Sc5TiRu6 in Immm was studied in DFT (r2SCAN), where its unscreened plasma frequency equals 6.20 eV, its square root of the mean-square Fermi velocity equals 5.97 ×10⁵ m/s, its ρ_0λ product equals 8.39 ×10⁻¹⁶ Ω m², its smallest intraband plasma frequency equals 5.88 eV, its maximum Drude plasma frequency equals 6.75 eV and its figure of merit ρλ along the optimal transport axis equals 7.27 ×10⁻¹⁶ Ω m².
SrW6S8 in R-3 was studied in DFT (r2SCAN), where its unscreened plasma frequency equals 1.32 eV, its square root of the mean-square Fermi velocity equals 1.49 ×10⁵ m/s, its ρ_0λ product equals 48.0 ×10⁻¹⁶ Ω m², its smallest intraband plasma frequency equals 1.29 eV, its maximum Drude plasma frequency equals 1.38 eV and its figure of merit ρλ along the optimal transport axis equals 43.9 ×10⁻¹⁶ Ω m².
Ti8CoGa2 in Immm was studied in DFT (r2SCAN), where its unscreened plasma frequency equals 1.73 eV, its square root of the mean-square Fermi velocity equals 1.85 ×10⁵ m/s, its ρ_0λ product equals 32.6 ×10⁻¹⁶ Ω m², its smallest intraband plasma frequency equals 0.84 eV, its maximum Drude plasma frequency equals 2.12 eV and its figure of merit ρλ along the optimal transport axis equals 22.4 ×10⁻¹⁶ Ω m².
Within DFT (r2SCAN), Ti2Sn in Pnma is found to have an unscreened plasma frequency of 1.24 eV, a square root of the mean-square Fermi velocity of 1.49 ×10⁵ m/s, a ρ_0λ product of 52.9 ×10⁻¹⁶ Ω m², a smallest intraband plasma frequency of 1.10 eV, a maximum Drude plasma frequency of 1.39 eV and a figure of merit ρλ along the optimal transport axis of 44.3 ×10⁻¹⁶ Ω m².
AuInAs2 in P2/m was studied in DFT (r2SCAN), where its unscreened plasma frequency equals 5.60 eV, its square root of the mean-square Fermi velocity equals 8.50 ×10⁵ m/s, its ρ_0λ product equals 14.5 ×10⁻¹⁶ Ω m², its smallest intraband plasma frequency equals 3.92 eV, its maximum Drude plasma frequency equals 6.59 eV and its figure of merit ρλ along the optimal transport axis equals 11.1 ×10⁻¹⁶ Ω m².
Ca2AgAl3 in P63/mmc was studied in DFT (r2SCAN), where its unscreened plasma frequency equals 3.36 eV, its square root of the mean-square Fermi velocity equals 5.33 ×10⁵ m/s, its ρ_0λ product equals 25.0 ×10⁻¹⁶ Ω m², its smallest intraband plasma frequency equals 2.87 eV, its maximum Drude plasma frequency equals 3.58 eV and its figure of merit ρλ along the optimal transport axis equals 23.6 ×10⁻¹⁶ Ω m².
NiMnS3 in R-3 was studied in DFT (r2SCAN), where its unscreened plasma frequency equals 0.28 eV, its square root of the mean-square Fermi velocity equals 1.38 ×10⁵ m/s, its ρ_0λ product equals 998 ×10⁻¹⁶ Ω m², its smallest intraband plasma frequency equals 0.27 eV, its maximum Drude plasma frequency equals 0.28 eV and its figure of merit ρλ along the optimal transport axis equals 985 ×10⁻¹⁶ Ω m².
Within r2SCAN+rVV10, BaRhBiSb in Cmcm is found to have an unscreened plasma frequency of 3.66 eV, a square root of the mean-square Fermi velocity of 6.53 ×10⁵ m/s, a ρ_0λ product of 24.7 ×10⁻¹⁶ Ω m², a smallest intraband plasma frequency of 2.70 eV, a maximum Drude plasma frequency of 4.49 eV and a figure of merit ρλ along the optimal transport axis of 17.4 ×10⁻¹⁶ Ω m².
Within DFT (r2SCAN), RhIrGa2 in Fm-3m is found to have an unscreened plasma frequency of 5.26 eV, a square root of the mean-square Fermi velocity of 5.94 ×10⁵ m/s and a ρ_0λ product of 14.4 ×10⁻¹⁶ Ω m².
Within DFT (r2SCAN), V12IrAl3 in Pmmm is found to have an unscreened plasma frequency of 2.24 eV, a square root of the mean-square Fermi velocity of 1.47 ×10⁵ m/s, a ρ_0λ product of 15.6 ×10⁻¹⁶ Ω m², a smallest intraband plasma frequency of 2.03 eV, a maximum Drude plasma frequency of 2.36 eV and a figure of merit ρλ along the optimal transport axis of 14.0 ×10⁻¹⁶ Ω m².
Within DFT (r2SCAN), Pd12InSb3 in P4/mmm is found to have an unscreened plasma frequency of 3.26 eV, a square root of the mean-square Fermi velocity of 3.60 ×10⁵ m/s, a ρ_0λ product of 18.6 ×10⁻¹⁶ Ω m², a smallest intraband plasma frequency of 2.66 eV, a maximum Drude plasma frequency of 3.52 eV and a figure of merit ρλ along the optimal transport axis of 15.8 ×10⁻¹⁶ Ω m².
LaRh4Ga6 in P-6m2 was studied in DFT (r2SCAN), where its unscreened plasma frequency equals 4.27 eV, its square root of the mean-square Fermi velocity equals 5.51 ×10⁵ m/s, its ρ_0λ product equals 15.6 ×10⁻¹⁶ Ω m², its smallest intraband plasma frequency equals 3.06 eV, its maximum Drude plasma frequency equals 6.00 eV and its figure of merit ρλ along the optimal transport axis equals 8.44 ×10⁻¹⁶ Ω m².
Within DFT (r2SCAN), Sc2Mg3Co2 in Cmmm is found to have an unscreened plasma frequency of 3.59 eV, a square root of the mean-square Fermi velocity of 4.95 ×10⁵ m/s, a ρ_0λ product of 22.3 ×10⁻¹⁶ Ω m², a smallest intraband plasma frequency of 0.96 eV, a maximum Drude plasma frequency of 4.49 eV and a figure of merit ρλ along the optimal transport axis of 15.4 ×10⁻¹⁶ Ω m².
CaCuP in P63/mmc was studied in DFT (r2SCAN), where its unscreened plasma frequency equals 0.50 eV, its square root of the mean-square Fermi velocity equals 2.38 ×10⁵ m/s, its ρ_0λ product equals 563 ×10⁻¹⁶ Ω m², its smallest intraband plasma frequency equals 0.31 eV, its maximum Drude plasma frequency equals 0.57 eV and its figure of merit ρλ along the optimal transport axis equals 458 ×10⁻¹⁶ Ω m².
Within DFT (r2SCAN), CrPd4Cu in P4/mmm is found to have an unscreened plasma frequency of 4.10 eV, a square root of the mean-square Fermi velocity of 4.12 ×10⁵ m/s, a ρ_0λ product of 14.0 ×10⁻¹⁶ Ω m², a smallest intraband plasma frequency of 2.92 eV, a maximum Drude plasma frequency of 4.58 eV and a figure of merit ρλ along the optimal transport axis of 11.7 ×10⁻¹⁶ Ω m².
Within DFT (r2SCAN), Cr2TeSe2 in Immm is found to have an unscreened plasma frequency of 1.41 eV, a square root of the mean-square Fermi velocity of 2.35 ×10⁵ m/s, a ρ_0λ product of 68.1 ×10⁻¹⁶ Ω m², a smallest intraband plasma frequency of 1.06 eV, a maximum Drude plasma frequency of 1.89 eV and a figure of merit ρλ along the optimal transport axis of 39.8 ×10⁻¹⁶ Ω m².